DFT results

TbPt2Cu3 in P6/mmm by r2SCAN -> ratio of the two largest principal plasma energies (smaller/larger) 0.71, solar absorptivity of a planar surface 33 %, light transmittance τ_v of a layer of thickness 200 nm under daylight illumination 0.00 %, plasmonic quality factor −ε_1/ε_2 at 555 nm 0.52, power reflection coefficient at 555 nm 60 %, reflectance difference between polarizations at 555 nm 22 points
tetragonal MgSb₂O₆ in P4₂/mnm, #136, temperature: 300, grain: 50, mass of: Mg, mass: 65.4 by Boltzmann equation in r2SCAN, with Mg's mass set to 65.4 -> average lattice thermal conductivity at room temperature for a grain size of 50 nm (BTE, r2SCAN, atomic mass of one element modified) 11.87 W m⁻¹ K⁻¹
orthorhombic HfZr₅N₃ in Cmmm, #65 by r2SCAN+rVV10, for the best-conducting or the mean polarisation (remark: above a zero of ε1 at 1.75 eV that is too damped to count) -> lowest plasmon energy (best-conducting or mean polarization) 14.91 eV
Ca3In2O6 in Pmc21 by r2SCAN+U -> heat of formation -2.66 eV atom⁻¹
rock-salt SrO by r2SCAN -> largest principal value of the r2SCAN BTE lattice thermal conductivity tensor at room temperature 13.44 W m⁻¹ K⁻¹
Gd3AlS6 in Cmc21 by r2SCAN -> shear modulus 31 GPa, Young modulus 81 GPa
CaMnGe in P4/nmm by r2SCAN -> theoretical VBM–CBM gap 0.11 eV
ZnO by r2SCAN -> maximum thickness-mode coupling k_t² for longitudinal bulk acoustic waves 8.0 %, highest longitudinal piezoelectric charge constant 11.9 pC/N, maximum longitudinal piezoelectric stress coefficient 1.28 C/m2, maximum effective transverse piezoelectric coefficient e31,f 1.31 C/m2, largest g_33 over all crystal orientations 109.5 mV m/N, (e31,f²/ε)_max 18.4 GPa
Ag2InAlSe4 in I-4 by HSE06 -> smallest vertical energy difference, up to 5 eV, between the electron band and the next band near the conduction band edge in HSE06 1.86 eV
orthorhombic AgZnInTe₃ in C222₁, #20, temperature: 600, bands: hse06, carriers: electrons, doping: 19 by strained cells' levels (r2SCAN, without spin-orbit coupling) -> conduction-band deformation potential 5.8 eV
monoclinic Be₂Ge₂AsP₃ in C2, #5, temperature: 300, carriers: holes, doping: 19 by AMSET, without screening, in r2SCAN with spin-orbit coupling -> μ_p at room temperature from AMSET 562 cm²/Vs, thermoelectric power from AMSET for 10¹⁹ holes/cm³ at room temperature 254 μV/K
orthorhombic Na₃VO₄ in Pmn2₁, #31 by r2SCANh -> optical permittivity ε_opt 2.49, wavenumber of the lowest optical phonon at the Γ point 91 cm^-1, highest zone-centre phonon wavenumber with the longitudinal-optical (LO) correction 921 cm^-1